r2SCAN+rVV10 gives polar orthorhombic (Pca21) HfO2 with Gd on 12.5% of the cation sites and F on 6.25% of the anion sites (stress-free, one quasi-random Hf28Gd4O60F4 cell, uniform polarization reversal with the polar and spacer layers swapping roles) a mean anion travel with respect to the cation sublattice of 0.556 angstrom and an average dynamical charge per anion along the switching path of -1.88 e. r2SCAN+rVV10 gives polar orthorhombic (Pca21) ZrO2 with Ge on 3.12% of the cation sites and Ce on 3.12% of the cation sites (stress-free, one quasi-random Zr30GeCeO64 cell, uniform polarization reversal through the tetragonal structure) a mean anion travel with respect to the cation sublattice of 0.516 angstrom and an average dynamical charge per anion along the switching path of -1.95 e. r2SCAN+rVV10 gives wurtzite GaN with Nd on 25% of the cation sites (stress-free, one quasi-random Ga36Nd12N48 cell, uniform polarization reversal through the layered hexagonal structure) a mean anion travel with respect to the cation sublattice of 1.251 angstrom and an average dynamical charge per anion along the switching path of -2.98 e. r2SCAN+rVV10 gives Ca,Nb-codoped polar orthorhombic HfO2 (Pca2₁) with 6.25% Ca and 12.5% Nb on the cation sites (zero stress, single Hf26Nb4Ca2O64 SQS, homogeneous polarization switching via Pbcm, O ions crossing the cation planes) a mean anion travel with respect to the cation sublattice of 0.708 angstrom and an average dynamical charge per anion along the switching path of -2.03 e.